Computed values

CuInP2S6-type monolayer of CuBiP2S6 in its polar form, the polar form is taken with its dipole pointing up, doped by two symmetric gates, carriers at 300 K, atoms held fixed, steps are vacuum above minus below, each extrapolated to the plane midway between the outermost atoms; LDA (remark: not checked against measurements); out-of-plane potential step at hole sheet concentration p_s = 10×10¹³ cm⁻²: 281.2 mV; out-of-plane potential step at hole sheet concentration p_s = 3×10¹³ cm⁻²: 273.1 mV; out-of-plane potential step at hole sheet concentration p_s = 1×10¹³ cm⁻²: 269.4 mV; potential step at charge neutrality: 267.1 mV; potential step at an n-type carrier density of 1×10¹³ cm⁻²: 271.2 mV; potential step at an n-type carrier density of 3×10¹³ cm⁻²: 278.7 mV